Computed values

| Formula | Space group | Functional | Remark | Result |
|---|---|---|---|---|
| Sn2(BO3)Cl | P321 | HSE | - | calculated smallest direct band-gap energy E_g,dir 3.90 eV |
| PbHf2O5 | Amm2 | HSE | - | calculated smallest direct band-gap energy E_g,dir 4.18 eV |
| monoclinic CdSb2S4 | #12 | HSE | - | calculated smallest direct band-gap energy E_g,dir 2.12 eV |
| SrPb(CO3)2 | R3m | HSE | - | calculated smallest direct band-gap energy E_g,dir 4.99 eV; calculated band gap with SOC 4.59 eV |
| trigonal LiBaRhF6 | #149 | HSE | - | calculated smallest direct band-gap energy E_g,dir 4.63 eV |
| tetragonal MgCdSn2P4 | #82 | HSE | - | calculated smallest direct band-gap energy E_g,dir 1.69 eV; ρ 4.10 g cm⁻³ |
| Bi3InS6 | R3m | HSE | - | calculated smallest direct band-gap energy E_g,dir 1.46 eV |
| LiSbTe2 | R-3m | HSE | - | calculated smallest direct band-gap energy E_g,dir 1.18 eV |
| antiperovskite Rb3AuO | Pm-3m | HSE | - | calculated smallest direct band-gap energy E_g,dir 1.12 eV |
| cubic double perovskite Cs2BiCuBr6 | - | HSE | - | calculated smallest direct band-gap energy E_g,dir 2.83 eV |
| rhombohedral TlScSe2 | #166 | HSE | - | calculated smallest direct band-gap energy E_g,dir 1.94 eV; calculated band gap with SOC 0.88 eV |
| RaBaNH | R-3m | r²SCAN+rVV10 | - | calculated smallest direct band-gap energy E_g,dir 1.20 eV |
| tetragonal Cs2AgAuBr6 | #139 | HSE | - | calculated smallest direct band-gap energy E_g,dir 0.96 eV |
| orthorhombic disodium peroxide | #71 | HSE | - | calculated smallest direct band-gap energy E_g,dir 4.25 eV |
| orthorhombic HoCu3I6 | #31 | HSE | 4f levels left out | calculated smallest direct band-gap energy E_g,dir 2.95 eV |
| orthorhombic Zn2NI | #62 | r²SCAN | - | calculated smallest direct band-gap energy E_g,dir 2.35 eV |